compound  space group  system  method  remark  result  observed
Li4RuH6  R-3c  neutral Ru-on-Li antisite (8-fold site), 44-atom cell, from the pure elements  HSE  doubtful: it includes the strain energy of another functional's geometry  defect formation energy 3.22 eV  -
Ta2WTiC4  -  (100) film, about 9 Å thick, with Hf for the outermost Ti  HSE  -  density of states N(E) averaged over approximately EF ± 0.2 eV 0.310 states/eV per atom  -
(1 0 1)-oriented Ga3VNb4 surface  I4/mcm  11.1 Å thick film  r²SCAN  -  work function 3.98 eV  -
TaW2MoP4  P-6m2  (11-20) surface, 4.8 Å film  optB88-vdW  -  density of states N(E) averaged over approximately EF ± 0.2 eV 0.477 states/eV per atom  -
PbCuF6  P-1  -  r²SCAN  -  a 5.088 Å; unit cell dimension b 5.118 Å; cell parameter along the c axis 5.525 Å  -
Ti3In  I4/mmm  (100) surface, 4.0 Å film  GGA-PBEsol  -  calculated band gap 0.00 eV  -
Sr3YIr8  Cm  neutral He interstitial, 36-atom cell, from the pure elements  MS-PBEl  doubtful: it includes the strain energy of another functional's geometry  defect formation energy 2.78 eV  -
PtCuSb  F-43m  -  HSE  doubtful: it includes the strain energy of another functional's geometry  formation energy per atom -0.35 eV per atom  -
Ga4Ir2Sc  R-3m  -  mBEEF  -  density of states N(E) averaged over approximately EF ± 0.4 eV 0.440 states/eV per atom  -
(0 0 1)-oriented In3Te surface  Pnma  9.7 Å thick film  r²SCAN  doubtful  density of states N(E) averaged over approximately EF ± 0.2 eV 0.391 states/eV per atom  -
Sn5SSe4  C2/m  (110) surface, 7.9 Å film  DFT-LDA  doubtful: it includes the strain energy of another functional's geometry  E_surf 0.57 J m⁻²  -
Cu2SnBi  P-3m1  -  SOGGA  -  density of states N(E) averaged over approximately EF ± 0.2 eV 0.404 states/eV per atom  -
Rh3Fe5  Im-3m  -  GGA-PBEsol  -  shear modulus (VRH average) 97.71 GPa; Hill-averaged Young's modulus 255.0 GPa; C11 305.5 GPa; C12 174.3 GPa; C44 127.6 GPa; isotropic Poisson ratio (VRH) 0.305  -
Y4SiSbTe2  P2/m  P on the Te site (site 2 of 2), P doping level: 12.5%  HSE  -  density of states N(E) averaged over approximately EF ± 0.4 eV 0.206 states/eV per atom  -
PtSSe  P-3m1  isolated sheet, layer count 2  r2SCAN+D3(BJ)  -  mean NN distance 2.438 Å; z_max − z_min of the atomic positions 7.839 Å; mean layer spacing 5.279 Å  -
Ga6InAsSb6  P1  neutral interstitial As, 42-atom supercell, elemental reference states  PET-OMat-S (machine-learned potential)  -  defect formation energy 1.64 eV  -
NiCs2BrCl5  I4mm  Te on the Br site, 1 of 4 replaced  HSE  doubtful  calculated largest spacing between adjacent energy levels near the Fermi level 0.295 eV; calculated E_LUMO − E_HOMO 0.295 eV  -
CrB-type VB  Cmcm  (100) surface, 4.5 Å film  HSE  -  calculated band gap 0.00 eV  bulk VB (Cmcm): band gap = 0 eV (metallic, no gap)
CuAg5  P-3m1  -  SevenNet-0 (machine-learned potential)  -  mean atomic volume 17.2 Å^3/atom  -
GeCu2O4  C2/c  Zn on the Ge site, 1 of 4 replaced  HSE  -  calculated E_LUMO − E_HOMO 0.469 eV; total spin magnetic moment of the cell 2 Bohr magnetons; maximum atom-resolved spin moment 0.755 Bohr magnetons  -
TmPd2Sn  Fm-3m  (110) surface, 4.7 Å film  GGA-PBEsol  -  magnetic moment per atom 0.32 μ_B/atom  -
Rh2P2SeS  P21  -  mBJ  -  strong optical absorption onset E_onset at 10 μm⁻¹ 2.113 eV; reflectance at 589 nm 47.65 %; n(589 nm) 5.422; extinction coefficient at 589 nm 0.432; n(193 nm) 1.700; extinction coefficient at 193 nm 2.238  -
HfZr4TiN6  P4mm  C substituting for N (site 6 of 6), 1 in 24  r²SCAN  -  density of states N(E) averaged over approximately EF ± 0.4 eV 0.341 states/eV per atom  -
Pt3PdGe2  Pmc21  neutral Pd-on-Ge antisite defect (next to 4 Pd and 5 Pt), supercell of 24 atoms  r²SCAN  -  density of states N(E) averaged over approximately EF ± 0.4 eV 0.408 states/eV per atom  -
PdNiSn2  P-3m1  -  optB86b-vdW  -  density of states N(E) averaged over approximately EF ± 0.2 eV 0.510 states/eV per atom; average vF 7.274 10⁵ m/s  -
(10-10)-oriented VHf2N3 surface  P-3m1  10.8 Å thick film  GGA-PBEsol  doubtful  density of states N(E) averaged over approximately EF ± 0.2 eV 0.446 states/eV per atom  -
RuMn2Nb3  P4/mmm  W on the Nb site (next to 8 Mn and 6 Nb), 1 of 12 replaced  revTPSS  doubtful: it includes the strain energy of another functional's geometry  substitutional energy 0.69 eV  -
CaCu9Cd2  P4/mbm  -  r2SCAN+SOC  -  density of states N(E) averaged over approximately EF ± 0.4 eV 0.339 states/eV per atom  -
Fe3Al4  I4/mmm  (100) surface, 7.4 Å film  r²SCAN  -  magnetic moment per atom 0.86 μ_B/atom  -
Sr2In2O5  C2/m  (100) surface, 14.4 Å film  GGA-PBEsol  -  E_surf 0.61 J m⁻²  -
AlGaS2Se  Cm  Si on the Al site, 1 of 6 replaced  MACE-MPA-0 (machine-learned potential)  -  substitutional energy 1.62 eV  -
PdAgF4  C2/m  (100) surface, 3.6 Å film  GGA-PBEsol  -  mean NN distance 2.042 Å; vertical distance between the film's topmost and bottommost nuclei 2.380 Å; minimum nearest-neighbour distance 1.985 Å  -